Computed values

Formula  Space group  Case  Method  Remark  Result
monoclinic hafnium oxide  -  Se_O center, O site in a shell of 4 Hf, mean radius 2.20 Å, charge states +4 and +3 with net moments of 0 μB and 1 μB respectively, the +3 state being metastable  DD-r2SCAN  it has rearranged away from the named sites; one charge is never the lowest (negative U); an unsure charge correction; the host also self-traps holes; such values missed their lab check  vertical emission energy if radiative (hole capture at charge +3) 0.76 eV; vertical photoionization energy (hole release from charge +4) 5.08 eV
amorphous InGaZnO4  -  O atom (bonded to 2 Ga and 2 Zn at 1.82 to 2.27 Å), defect-free, quenched sample 2  r2SCAN with semicore states  such values missed their lab check; a learned potential made the glass  quadrupole coupling C_Q of ¹⁷O 4.31 MHz
the reaction Ti(N(CH3)2)(NH2)* → Ti(N(CH3)2)* + NH2* on N/Ti-terminated TiN(100)  -  -  RPBE//rev-vdW-DF2  this method puts whole depositions too far uphill  reaction energy (each species adsorbed separately) 1.79 eV
pentatitanium trisilicide  P6_3/mcm  r²SCAN geometry  r2SCAN + Boltzmann transport with a constant relaxation time  this method missed its lab check on Hall coefficients for a constant mean free path  ordinary weak-field Hall coefficient at 295 K (negative if electron-like) (field along a) 0.194 ×10⁻¹⁰ m³/C; ordinary weak-field Hall coefficient at 295 K (negative if electron-like) (field along c) 6.34 ×10⁻¹⁰ m³/C; ordinary weak-field Hall coefficient at 295 K (negative if electron-like) (averaged over directions) 2.24 ×10⁻¹⁰ m³/C
vanadium disilicide  P6_222  Ge_V center  r2SCAN meta-GGA  not checked against measurements  formation energy relative to that of Ge's most stable site (extreme V-rich limit, where a native defect costs no energy) 5.63 eV; formation energy relative to that of Ge's most stable site (extreme Si-rich limit, where a native defect costs no energy) 0.37 eV; formation energy relative to that of Ge's most stable site (chemical potentials midway between their two extremes) 3.00 eV
the reaction CHCHO* → HCO* + CH* on Mo(110)  -  -  rev-vdW-DF2  this method missed its lab check  activation barrier from the adsorbed reactant 0.68 eV
polar Pca2₁ phase of Hf0.5Zr0.5O2 with 6.25 cat.% Ti  -  in-plane lattice fixed to the polar phase's (001) plane at -2% biaxial strain, most stable orientation of this phase, one Hf15Zr15Ti2O64 special quasirandom structure  r2SCAN meta-GGA  not checked against measurements  energy relative to the polar Pca21 film -16.6 meV per formula unit
HfO2 in the antipolar Pbca phase with Si substituting on 3.12% of cation sites and uncompensated V_O on 1.56% of O sites  -  fully relaxed, single Hf31SiO63 SQS  HSE06 on r2SCAN+rVV10 geometries  not checked against measurements  energy relative to the polar Pca21 phase -9.8 meV per formula unit
amorphous In-Ga-Zn-O (In:Ga:Zn = 2:1:1)  -  Ga atom (bonded to 4 O; 3.83 Å from the defect) at an O vacancy holding one H (charge -1; as H on metal; the missing O was bonded to 4 In; nearest metals In at 1.9 Å, In at 2.4 Å, In at 2.7 Å, In at 2.9 Å and In at 3.5 Å)  r2SCAN meta-GGA  not checked against measurements; a learned potential made the glass; it may ionize in a larger cell; metals trap two of the electrons, and in HSE06 such forms are almost never as stable as charge +1; without the cell's charged background, about 0.2 eV higher per unit of positive charge; with the core hole its sign may differ  initial-state Ga 1s binding-energy shift (relative to its element's mean in the defect-free film) 0.36 eV; initial-state Ga 1s binding-energy shift (relative to the same atom without the defect) 0.02 eV
ferroelectric o-phase (Pca21) Hf0.5Zr0.5O2 (111) layer between two grounded Ru (0001) contacts  -  6 cation planes thick, ordered alloy, hcp Ru strained to fit the film, abrupt single-domain model, polarization counted from cubic fluorite, with 1 O removed for each outermost cation at its top interface, polarized toward the top interface  PBEsol with a finer k-mesh on r2SCAN+rVV10 geometries  not checked against measurements; includes any change in the interface's reconstruction  energy change from the stoichiometric interface (relative to O2 at 0 K, uncorrected) 4.03 eV per O removed
amorphous In-Ga-Zn-O (In:Ga:Zn = 1:1:4)  -  O vacancy (charge +1; the missing O was bonded to 1 Ga and 2 Zn; nearest metals Zn at 1.8 Å, Ga at 1.9 Å, Zn at 2.3 Å, Zn at 3.5 Å and Zn at 3.6 Å)  HSE06 hybrid DFT  not checked against measurements; a learned potential made the glass  energy relative to the mean of the two neighbouring charge states (positive if this form is never stable) 1.07 eV
reaction Ir(EtCp)(cod)* + O* → Ir(cod)* + cyclo[C(CH2CH3)(O)CHCHCHCH]* on Ir(111)  -  cod: 1,5-cyclooctadiene  r2SCAN+rVV10//rev-vdW-DF2  the same calculation in rev-vdW-DF2 missed its lab check; DFT didn't follow the whole path  activation barrier from the separately adsorbed reactants 0.43 eV
otherwise H-terminated Ge(001)-(2×1)  -  reaction GeH3* + H* → GeH2* + H2(g) (elimination from an adsorbed fragment; the group's H leaves with the other site's H) at the two atoms of one dimer (Ge-GeH3 and Ge-H), surface supercell of 2.56 nm²  RPBE//r2SCAN+rVV10  not checked against measurements; the path's product lies well above the lowest  reaction energy (to the separated products) 1.47 eV; reaction energy (to the adsorbed products, before desorption) 1.47 eV; desorption energy of the gaseous product -0.01 eV
monoclinic zirconia  P2_1/c  N_O center, orientation average for 1×10²⁰ defects per cm³ of charge -1 on 3-coordinated O sites, excluding phonon scattering by free carriers  PBEsol (partly with r2SCAN force constants) + T-matrix and Boltzmann transport  the same calculation in r2SCAN missed its lab check on dopants that give free carriers; the defect's scattering is probably a little low; the host's anharmonic force constants fit less well than usual  reduction of the lattice thermal conductivity at 300 K 2.1 %; added thermal resistivity at 300 K 2.0 m K/kW
neutral N atom interacting with a neutral Cs atom in vacuum  -  zero of energy at infinitely separated atoms, lowest electronic state obtained  scalar-relativistic LDA  not checked against measurements  interaction energy (0.5 Å apart) 780.0 eV; interaction energy (0.6 Å apart) 445.9 eV; interaction energy (0.7 Å apart) 271.0 eV; interaction energy (0.8 Å apart) 170.9 eV; interaction energy (0.9 Å apart) 107.8 eV; interaction energy (1 Å apart) 66.28 eV
amorphous In-Ga-Zn oxide (In:Ga:Zn = 5:1:6)  -  O atom (bonded to 1 In and 3 Zn; 3.33 Å from the defect) at an O vacancy holding one H (charge -1; as H on metal; the missing O was bonded to 1 In and 3 Zn; nearest metals Zn at 1.6 Å, Zn at 1.8 Å, In at 2.0 Å, Zn at 2.2 Å and Zn at 3.1 Å)  HSE06 on r2SCAN geometries  such values missed their lab check; a learned potential made the glass; it may ionize in a larger cell; metals trap two of the electrons, and in HSE06 such forms are almost never as stable as charge +1  quadrupole coupling C_Q of ¹⁷O -2.97 MHz